Computed values

When the reaction N (adatom) + As (top layer) → N (top layer) + As (adatom) (incorporation of an adatom) on clean GaAs(110) (1.35 nm² cell) is calculated with RPBE//r2SCAN+rVV10 (remark: not checked against measurements; includes a rearrangement of the surface), the incorporation energy (negative if favourable) is -0.77 eV.